DFT results

crystal; case; method; remark; result
Si2H6* → SiH3SiH2* + H* on Co/Si-terminated CoSi(100) with 1.3 iPr-amd per nm²; 1.56 nm² cell, iPr-amd: N,N'-diisopropylacetamidinate; harmonic transition-state theory on RPBE//rev-vdW-DF2; it may split as it lands; "base-10 logarithm of the forward reaction rate constant in s⁻¹ at 200 °C 9.0; base-10 logarithm of the forward reaction rate constant in s⁻¹ at 300 °C 9.7; base-10 logarithm of the forward reaction rate constant in s⁻¹ at 400 °C 10.2"
CH3OH* dissociation into CH3* and OH* on I-precovered Mo(321) (6.3 I/nm²); 1.11 nm² cell; harmonic transition-state theory on RPBE//rev-vdW-DF2; "a structure isn't fully relaxed; the program warned about an electronic state"; "base-10 logarithm of the forward reaction rate constant in s⁻¹ at 200 °C -0.7; base-10 logarithm of the forward reaction rate constant in s⁻¹ at 300 °C 1.9; base-10 logarithm of the forward reaction rate constant in s⁻¹ at 400 °C 3.7; log10 of the reverse rate constant in s⁻¹ at 300 °C, per site at unit coverages -7.8; log10 of the probability of reaction per impinging gas molecule at 300 °C, provided the layer does not block it -15.1"
the reaction Ir(C2H4)2(acac)* → Ir(C2H4)2* + acac* on Ir(111) precovered with 7.4 O per nm²; 1.61 nm² cell, acac: acetylacetonate; harmonic transition-state theory on optB88-vdW//rev-vdW-DF2; "the same calculation in rev-vdW-DF2 missed its lab check on clean surfaces' barriers; may be too fast, as any rise to the separated fragments isn't counted"; "base-10 logarithm of the forward reaction rate constant in s⁻¹ at 200 °C 5.6; base-10 logarithm of the forward reaction rate constant in s⁻¹ at 300 °C 7.4; base-10 logarithm of the forward reaction rate constant in s⁻¹ at 400 °C 8.6; log10 of the probability of reaction per impinging gas molecule at 300 °C, provided the layer does not block it -0.2"
Al(CH3)2Cl* → Al(CH3)Cl* + CH3* on CH3-precovered (7.5 nm⁻²) Al/Ni-terminated NiAl(110); 0.94 nm² cell; harmonic transition-state theory on optB88-vdW//rev-vdW-DF2; "the same calculation in rev-vdW-DF2 missed its lab check on clean surfaces' barriers; an adsorbed state may be short-lived; the layer has a lower arrangement that the search missed; the barrier may be far too high, as the path may not begin at the reactant's lowest pose; the saddle has no imaginary mode on a rigid slab; the layer rearranges into a higher form than its reference, and a lower one may exist; may be too fast, as any rise to the separated fragments isn't counted"; "base-10 logarithm of the forward reaction rate constant in s⁻¹ at 200 °C -3.8; base-10 logarithm of the forward reaction rate constant in s⁻¹ at 300 °C -1.4; base-10 logarithm of the forward reaction rate constant in s⁻¹ at 400 °C 0.2"
splitting of surface-bound SiH3N(CH3)2 into adsorbed SiH2N(CH3)2 and one hydrogen adatom on the silicon-terminated (10-12) face of TaSi2 precovered with 17.7 tantalum atoms per square nanometer; 1.53 nm² cell; harmonic transition-state theory on r2SCAN+rVV10//rev-vdW-DF2; "the same calculation in rev-vdW-DF2 missed its lab check on clean surfaces' barriers; an adsorbed state may be short-lived; it may split as it lands; the layer has a lower arrangement that the search missed; may be too fast, as any rise to the separated fragments isn't counted"; "base-10 logarithm of the forward reaction rate constant in s⁻¹ at 200 °C 12.4; base-10 logarithm of the forward reaction rate constant in s⁻¹ at 300 °C 12.6; base-10 logarithm of the forward reaction rate constant in s⁻¹ at 400 °C 12.7"
the reaction RuH2(PF3)4* → RuH2(PF3)3* + PF3* on Al-terminated RuAl(100) precovered with 4.3 C2H5 per nm²; 1.61 nm² cell; harmonic transition-state theory on RPBE//rev-vdW-DF2; "an adsorbed state may be short-lived; only a state on top of the layer, and a chemisorbed one may have been missed; the barrier may be too high, as the path starts above the reactants' lowest state; may be too fast, as any rise to the separated fragments isn't counted; the reactant is unbound in this method, so this means little"; "base-10 logarithm of the forward reaction rate constant in s⁻¹ at 200 °C -24.7; base-10 logarithm of the forward reaction rate constant in s⁻¹ at 300 °C -18.3; base-10 logarithm of the forward reaction rate constant in s⁻¹ at 400 °C -13.7"
SiCl2I2* → SiClI2* + Cl* on the Si-terminated Mo5Si3(110) surface; -; harmonic transition-state theory on rev-vdW-DF2; "this method missed its lab check on barriers; DFT didn't follow the whole path"; "base-10 logarithm of the forward reaction rate constant in s⁻¹ at 200 °C 12.4; base-10 logarithm of the forward reaction rate constant in s⁻¹ at 300 °C 12.4; base-10 logarithm of the forward reaction rate constant in s⁻¹ at 400 °C 12.4; log10 of the reverse rate constant in s⁻¹ at 300 °C, per site at unit coverages -3.0; log10 of the reaction probability per gas-surface collision at 300 °C 0.0"
reaction AlH2(MeCp)* → AlH(MeCp)* + H* on Al-terminated D023-ZrAl3(110); -; harmonic transition-state theory on optB88-vdW//rev-vdW-DF2; the same calculation in rev-vdW-DF2 missed its lab check on barriers; "base-10 logarithm of the forward reaction rate constant in s⁻¹ at 200 °C 9.4; base-10 logarithm of the forward reaction rate constant in s⁻¹ at 300 °C 10.2; base-10 logarithm of the forward reaction rate constant in s⁻¹ at 400 °C 10.7; log10 of the reverse rate constant in s⁻¹ at 300 °C, per site at unit coverages 11.7; log10 of the reaction probability per gas-surface collision at 300 °C 0.0"
splitting of adsorbed Rh(cod) into adsorbed Rh(cyclo[CCH2CH2CHCHCH2CH2CH]) and adsorbed H on rhodium(100); cod: 1,5-cyclooctadiene; harmonic transition-state theory on RPBE//rev-vdW-DF2; -; "base-10 logarithm of the forward reaction rate constant in s⁻¹ at 200 °C 3.8; base-10 logarithm of the forward reaction rate constant in s⁻¹ at 300 °C 5.2; base-10 logarithm of the forward reaction rate constant in s⁻¹ at 400 °C 6.2; log10 of the reverse rate constant in s⁻¹ at 300 °C, per site at unit coverages 7.7"
I elimination from adsorbed SiH2I2 to adsorbed SiH2I on Si-terminated RhSi(011) (MnP-type, lattice axes b < a < c) carrying 8.8 Cl/nm²; 1.58 nm² cell; harmonic transition-state theory on RPBE//rev-vdW-DF2; "a lower path may have been missed; the reactant is unbound in this method, so this means little"; "base-10 logarithm of the forward reaction rate constant in s⁻¹ at 200 °C 2.8; base-10 logarithm of the forward reaction rate constant in s⁻¹ at 300 °C 4.6; base-10 logarithm of the forward reaction rate constant in s⁻¹ at 400 °C 5.9"
the reaction CH2C(CH2)NCHCH* → CH2C(CH2)N* + C2H2* on Ni/Si-terminated NiSi(010) (axes b < a < c); -; harmonic transition-state theory on optB88-vdW//rev-vdW-DF2; the same calculation in rev-vdW-DF2 missed its lab check on barriers; "base-10 logarithm of the forward reaction rate constant in s⁻¹ at 200 °C 4.9; base-10 logarithm of the forward reaction rate constant in s⁻¹ at 300 °C 6.3; base-10 logarithm of the forward reaction rate constant in s⁻¹ at 400 °C 7.2; log10 of the reverse rate constant in s⁻¹ at 300 °C, per site at unit coverages 4.0"
the reaction Ti(N(CH3)2)3(Cp)* → Ti(N(CH3)2)3* + (Cp)* on Si-terminated C54-TiSi2(111) precovered with 4.4 I per nm²; 1.82 nm² cell; harmonic transition-state theory on optB88-vdW//rev-vdW-DF2; "the same calculation in rev-vdW-DF2 missed its lab check on clean surfaces' barriers; the layer rearranges into a higher form than its reference, and a lower one may exist; only an estimate, as no saddle converged; may be too fast, as any rise to the separated fragments isn't counted"; "base-10 logarithm of the forward reaction rate constant in s⁻¹ at 200 °C -3.7; base-10 logarithm of the forward reaction rate constant in s⁻¹ at 300 °C -1.2; base-10 logarithm of the forward reaction rate constant in s⁻¹ at 400 °C 0.6; log10 of the probability of reaction per impinging gas molecule at 300 °C, provided the layer does not block it -12.6"
surface reaction Ru(dmpd)2* -> Ru(CH3C(CH2)CHC(CH2)CH2)(dmpd)* + H* over the (10-15) facet of Ru precovered with 5.9 NH per nm²; 1.69 nm² cell, dmpd: 2,4-dimethylpentadienyl; harmonic transition-state theory on rev-vdW-DF2; "this method missed its lab check on clean surfaces' barriers; the layer rearranges into a higher form than its reference, and a lower one may exist; the search may have missed a lower arrangement of the layer; may be too fast, as any rise to the separated fragments isn't counted"; "base-10 logarithm of the forward reaction rate constant in s⁻¹ at 200 °C 8.4; base-10 logarithm of the forward reaction rate constant in s⁻¹ at 300 °C 9.2; base-10 logarithm of the forward reaction rate constant in s⁻¹ at 400 °C 9.8; log10 of the probability of reaction per impinging gas molecule at 300 °C, provided the layer does not block it 0.0"
the reaction Al(C2H5)2(hfac)* → Al(C2H5)(hfac)* + C2H5* on Al/Cu-terminated η2-CuAl(001) (axes b < c < a); hfac: hexafluoroacetylacetonate; harmonic transition-state theory on optB88-vdW//rev-vdW-DF2; the same calculation in rev-vdW-DF2 missed its lab check on barriers; "base-10 logarithm of the forward reaction rate constant in s⁻¹ at 200 °C 6.0; base-10 logarithm of the forward reaction rate constant in s⁻¹ at 300 °C 7.1; base-10 logarithm of the forward reaction rate constant in s⁻¹ at 400 °C 7.9; log10 of the reverse rate constant in s⁻¹ at 300 °C, per site at unit coverages 0.0; log10 of the reaction probability per gas-surface collision at 300 °C 0.0"
reaction Ni(CH2CHCH2)(Cp)* + O* → Ni(Cp)* + CH2CHCH2O* on Ni(111); -; harmonic transition-state theory on r2SCAN+rVV10//rev-vdW-DF2; "the same calculation in rev-vdW-DF2 missed its lab check on barriers; the path may rise further; only an estimate, as no saddle converged"; "log10 of the forward rate constant in site⁻¹ s⁻¹ at 200 °C and unit coverages 9.3; log10 of the forward rate constant in site⁻¹ s⁻¹ at 300 °C and unit coverages 9.8; log10 of the forward rate constant in site⁻¹ s⁻¹ at 400 °C and unit coverages 10.0; log10 of the reverse rate constant in s⁻¹ at 300 °C, per site at unit coverages 1.1"
Pt(CH2CHCH2)2* + H* → Pt(CH2CHCH2)* + CH3CHCH2* on Pt(111); -; harmonic transition-state theory on rev-vdW-DF2; "this method missed its lab check on barriers; the saddle is only one stage's, and another may be higher; DFT didn't follow the whole path"; "log10 of the forward rate constant in site⁻¹ s⁻¹ at 200 °C and unit coverages 2.6; log10 of the forward rate constant in site⁻¹ s⁻¹ at 300 °C and unit coverages 4.6; log10 of the forward rate constant in site⁻¹ s⁻¹ at 400 °C and unit coverages 6.0; log10 of the reverse rate constant in s⁻¹ at 300 °C, per site at unit coverages 4.2"
reaction CoO(Cp)* → Co(Cp)* + O* on Co(0001); -; harmonic transition-state theory on r2SCAN+rVV10//rev-vdW-DF2; "the same calculation in rev-vdW-DF2 missed its lab check on barriers; its magnetic state may differ from rev-vdW-DF2's"; "base-10 logarithm of the forward reaction rate constant in s⁻¹ at 200 °C 7.3; base-10 logarithm of the forward reaction rate constant in s⁻¹ at 300 °C 8.3; base-10 logarithm of the forward reaction rate constant in s⁻¹ at 400 °C 9.1; log10 of the reverse rate constant in s⁻¹ at 300 °C, per site at unit coverages 8.4"
dissociation of adsorbed MoF5 into adsorbed MoF4 and F on I-covered, Si-terminated tetragonal MoSi2(112) (5.6 I nm⁻²); 1.24 nm² cell; harmonic transition-state theory on RPBE//rev-vdW-DF2; "the surface itself rearranges; the layer rearranges into a higher form than its reference, and a lower one may exist; the search may have missed a lower arrangement of the layer; may be too fast, as any rise to the separated fragments isn't counted; further bonds break past the saddle; the reactant is unbound in this method, so this means little"; "base-10 logarithm of the forward reaction rate constant in s⁻¹ at 200 °C -4.6; base-10 logarithm of the forward reaction rate constant in s⁻¹ at 300 °C -1.8; base-10 logarithm of the forward reaction rate constant in s⁻¹ at 400 °C 0.2"
elementary step Ni(cyclo[CCHCHCHCH])(NO)* → Ni(NO)* + cyclo[CCHCHCHCH]* over Ni2Al3(10-11) with Al termination; -; harmonic transition-state theory on r2SCAN+rVV10//rev-vdW-DF2; "the same calculation in rev-vdW-DF2 missed its lab check on barriers; the surface itself rearranges; a lower path, on which other bonds change too, may exist; DFT didn't follow the whole path"; "base-10 logarithm of the forward reaction rate constant in s⁻¹ at 200 °C -4.7; base-10 logarithm of the forward reaction rate constant in s⁻¹ at 300 °C -1.6; base-10 logarithm of the forward reaction rate constant in s⁻¹ at 400 °C 0.7"
iodine transfer to the surface (NbI5* → NbI4* + I*) on Si-terminated NbSi2(10-12) with an initial Si adatom density of 13.7 nm⁻²; 1.53 nm² cell; harmonic transition-state theory on RPBE//rev-vdW-DF2; "the surface itself rearranges; the layer has a lower arrangement that the search missed; the barrier may be too high, as the path starts above the reactants' lowest state; no saddle was found on the path; may be too fast, as any rise to the separated fragments isn't counted"; "base-10 logarithm of the forward reaction rate constant in s⁻¹ at 200 °C 7.8; base-10 logarithm of the forward reaction rate constant in s⁻¹ at 300 °C 9.0; base-10 logarithm of the forward reaction rate constant in s⁻¹ at 400 °C 9.8"
CH3C(CH3)CH3* dissociation to CH3C(CH2)CH3* + H* over Si-precovered, Si-terminated tetragonal WSi2(112) (14.5 adatoms/nm²); 1.24 nm² cell; harmonic transition-state theory on optB88-vdW//rev-vdW-DF2; "the same calculation in rev-vdW-DF2 missed its lab check on clean surfaces' barriers; the surface itself rearranges; the layer rearranges into a lower form than its reference; an adsorbed state may be short-lived; the search may have missed a lower arrangement of the layer"; "base-10 logarithm of the forward reaction rate constant in s⁻¹ at 200 °C -3.6; base-10 logarithm of the forward reaction rate constant in s⁻¹ at 300 °C -0.7; base-10 logarithm of the forward reaction rate constant in s⁻¹ at 400 °C 1.4"
reaction Ti(N(CH3)2)2Cl2* → Ti(N(CH3)2)2Cl* + Cl* on Al-terminated γ-TiAl(110) precovered with 7.3 CH3 per nm²; 1.37 nm² cell; harmonic transition-state theory on r2SCAN+rVV10//rev-vdW-DF2; "the same calculation in rev-vdW-DF2 missed its lab check on clean surfaces' barriers; the surface itself rearranges; the layer rearranges into a lower form than its reference; an adsorbed state may be short-lived; the barrier may be far too high, as the path may not begin at the reactant's lowest pose; counts from the reactant's rearranged layer; the slab's lower magnetic state isn't used; may be too fast, as any rise to the separated fragments isn't counted"; "base-10 logarithm of the forward reaction rate constant in s⁻¹ at 200 °C 6.2; base-10 logarithm of the forward reaction rate constant in s⁻¹ at 300 °C 7.1; base-10 logarithm of the forward reaction rate constant in s⁻¹ at 400 °C 7.8"
the reaction Ni(CH2CHCH2)(Cp)* → Ni(Cp)* + CH2CHCH2* on Ni-terminated δ-Ni2Si(100) (axes b < a < c) precovered with 13.4 Si per nm²; 1.05 nm² cell; harmonic transition-state theory on optB88-vdW//rev-vdW-DF2; "the same calculation in rev-vdW-DF2 missed its lab check on clean surfaces' barriers; the surface itself rearranges; may be too fast, as any rise to the separated fragments isn't counted"; "base-10 logarithm of the forward reaction rate constant in s⁻¹ at 200 °C 12.3; base-10 logarithm of the forward reaction rate constant in s⁻¹ at 300 °C 12.5; base-10 logarithm of the forward reaction rate constant in s⁻¹ at 400 °C 12.7; log10 of the reaction probability per gas-surface collision at 300 °C 0.0"
the reaction Ti(CH3NCH2)(N(CH3)2)3* → Ti(N(CH3)2)3* + CH3NCH2* on Si/Ti-terminated Ti5Si3(0001); -; harmonic transition-state theory on rev-vdW-DF2; "this method missed its lab check on barriers; the program warned about an electronic state; no saddle, as the path falls straight to the products"; "base-10 logarithm of the forward reaction rate constant in s⁻¹ at 200 °C 12.3; base-10 logarithm of the forward reaction rate constant in s⁻¹ at 300 °C 12.4; base-10 logarithm of the forward reaction rate constant in s⁻¹ at 400 °C 12.4; log10 of the reverse rate constant in s⁻¹ at 300 °C, per site at unit coverages -0.5"
the reaction CoH(PF3)2* → Co(PF3)2* + H* on Co/Si-terminated CoSi2(110); -; harmonic transition-state theory on rev-vdW-DF2; this method missed its lab check on barriers; "base-10 logarithm of the forward reaction rate constant in s⁻¹ at 200 °C 9.8; base-10 logarithm of the forward reaction rate constant in s⁻¹ at 300 °C 10.4; base-10 logarithm of the forward reaction rate constant in s⁻¹ at 400 °C 10.9; log10 of the reverse rate constant in s⁻¹ at 300 °C, per site at unit coverages 11.2"
reaction ScCp2Cl* → ScCpCl* + (Cp)* on Al/Sc-terminated Al3Sc(111) precovered with 5.4 C2H5 per nm²; 2.03 nm² cell; harmonic transition-state theory on r2SCAN+rVV10//rev-vdW-DF2; "the same calculation in rev-vdW-DF2 missed its lab check on clean surfaces' barriers; the layer rearranges into a higher form than its reference, and a lower one may exist; may be too fast, as any rise to the separated fragments isn't counted; DFT didn't follow the whole path"; "base-10 logarithm of the forward reaction rate constant in s⁻¹ at 200 °C -18.1; base-10 logarithm of the forward reaction rate constant in s⁻¹ at 300 °C -12.7; base-10 logarithm of the forward reaction rate constant in s⁻¹ at 400 °C -8.9; log10 of the probability of reaction per impinging gas molecule at 300 °C, provided the layer does not block it -24.3"